DFT results

Q: What does r²SCAN+SOC give for VWB4 (Pmmm)?
A: The volume is 8.3 Å³ per atom.

Task: estimate the DFT-HSE06 result for hexagonal B2V.
Answer: density of states within about 0.4 eV of the Fermi level 0.273 states/eV per atom

Q: What does DFT-HSE06 give for MnNi5Al (P4/mmm) (remark: not the ground state; doubtful: it relaxed to a cell whose proportions differ from the given one's by over 8%)?
A: The net moment is 0.27 μB per atom.

Q: What does DFT-r2SCAN give for As2O6Pd (No. 162) ((10-10)-plane biaxial strain: +1%)?
A: The computed band gap is 0.00 eV.

Q: What does DFT-r2SCAN give for AsBa4NiO8 (No. 65)?
A: The computed band gap is 0.38 eV.

Task: estimate the MN15-L result for CdLi4N2 (No. 12) (under biaxial strain of +2.4% in the (0001) plane, other dimensions fixed).
Answer: median energy of the optical transitions 3.884 eV

Task: estimate the DFT-PBEsol result for Ag2SnSTe2 (P3m1).
Answer: volume 23.3 Å³ per atom

Q: What does vdW-DF2 give for Ag7Ge (Fm-3m) (+1% biaxial strain in the (001) plane)?
A: The computed band gap is 0.00 eV.